{"compound": "BaMg9Ga3", "space_group": "No. 12", "method": "r2SCAN", "400–700 nm absorption cross section per volume of a sphere in water in the small-particle limit [μm²/μm³]": 11, "700–1350 nm absorption cross section per volume of a sphere in water in the small-particle limit [μm²/μm³]": 2.5}
{"compound": "Co3Rh4", "space_group": "I4/mmm", "method": "r2SCAN", "400–700 nm absorption cross section per volume of a sphere in water in the small-particle limit [μm²/μm³]": 11, "700–1350 nm absorption cross section per volume of a sphere in water in the small-particle limit [μm²/μm³]": 2.8}
{"compound": "BaCaAu4", "space_group": "No. 191", "method": "r2SCAN", "400–700 nm absorption cross section per volume of a sphere in water in the small-particle limit [μm²/μm³]": 24, "700–1350 nm absorption cross section per volume of a sphere in water in the small-particle limit [μm²/μm³]": 12}
{"compound": "ScTaB4", "space_group": "No. 71", "method": "r2SCAN", "400–700 nm absorption cross section per volume of a sphere in water in the small-particle limit [μm²/μm³]": 15, "700–1350 nm absorption cross section per volume of a sphere in water in the small-particle limit [μm²/μm³]": 4.7}
{"compound": "Ta2RhPd6", "space_group": "C2/m", "method": "r2SCAN", "400–700 nm absorption cross section per volume of a sphere in water in the small-particle limit [μm²/μm³]": 10, "700–1350 nm absorption cross section per volume of a sphere in water in the small-particle limit [μm²/μm³]": 3.8}
{"compound": "Mg3In2Al", "space_group": "No. 65", "method": "r2SCAN", "400–700 nm absorption cross section per volume of a sphere in water in the small-particle limit [μm²/μm³]": 5.1, "700–1350 nm absorption cross section per volume of a sphere in water in the small-particle limit [μm²/μm³]": 3.0}
{"compound": "Sr3Ag2Sn3", "space_group": "No. 63", "method": "r2SCAN", "400–700 nm absorption cross section per volume of a sphere in water in the small-particle limit [μm²/μm³]": 17, "700–1350 nm absorption cross section per volume of a sphere in water in the small-particle limit [μm²/μm³]": 6.2}
{"compound": "EuCo2P2", "space_group": "I4/mmm", "method": "r2SCAN", "400–700 nm absorption cross section per volume of a sphere in water in the small-particle limit [μm²/μm³]": 24, "700–1350 nm absorption cross section per volume of a sphere in water in the small-particle limit [μm²/μm³]": 7.5}
{"compound": "AgAu2In2", "space_group": "No. 59", "method": "r2SCAN", "400–700 nm absorption cross section per volume of a sphere in water in the small-particle limit [μm²/μm³]": 18, "700–1350 nm absorption cross section per volume of a sphere in water in the small-particle limit [μm²/μm³]": 2.5}
{"compound": "Sr2Pd4Ga3Si", "space_group": "No. 115", "method": "r2SCAN", "400–700 nm absorption cross section per volume of a sphere in water in the small-particle limit [μm²/μm³]": 34, "700–1350 nm absorption cross section per volume of a sphere in water in the small-particle limit [μm²/μm³]": 4.0}
{"compound": "ZnTi4N3", "space_group": "P63/mmc", "method": "r2SCAN", "400–700 nm absorption cross section per volume of a sphere in water in the small-particle limit [μm²/μm³]": 20, "700–1350 nm absorption cross section per volume of a sphere in water in the small-particle limit [μm²/μm³]": 5.0}
{"compound": "Y8Si3AsTe3", "space_group": "No. 166", "method": "r2SCAN+rVV10", "400–700 nm absorption cross section per volume of a sphere in water in the small-particle limit [μm²/μm³]": 16, "700–1350 nm absorption cross section per volume of a sphere in water in the small-particle limit [μm²/μm³]": 6.1}